Calculated properties

We ran r2SCAN on r2SCAN+rVV10 geometries on a surface Ru atom (bonded to 9 Ru, and to Cl and Hf of the adsorbate; 0.1 Å above the adsorbate-free surface's top heavy atom; one of 2 alike) beside the adsorbed product of the step HfCl4 → HfCl3* + Cl* on adsorbate-free Ru(0001) (coverage 0.99 × 10¹⁴ cm⁻²) (remark: the product may have lower forms) and found that its ground-state Bader charge of Ru is -0.01 e and its Bader charge of Ru with the core hole (hole charge included) is -0.28 e.